Simulation summary

amorphous SiO2 with 4.1 OH per nm², reaction O-H* + Mo(NtBu)2(NMe2)2 → O-Mo(NtBu)2(NMe2)* + HNMe2 (Mo(NtBu)2(NMe2)2 = bis(tert-butylimido)bis(dimethylamido)molybdenum) at a full inhibitor layer of (dimethylamino)trimethylsilane (bound by SiMe3(NMe2) + H* → SiC3H9* + C2H7N; 2.8 per nm²), 1.45 nm² cell, gas at 10 Pa | transition-state theory on HSE06-D3(BJ)//r²SCAN+rVV10 (remark: not checked against measurements; one patch of a glass that a learned potential made; the slab has a lower form; with estimated vibrations) | Arrhenius activation energy for reaction from the adsorbed state (250 °C): 2.32 eV | log10 of the surface reaction rate constant relative to the adsorbed state, k in s⁻¹, T = 250 °C: -14.5 | log10 of the reverse rate constant in s⁻¹ at 250 °C: 11.5 | log10 of the reaction probability at 250 °C: -28.3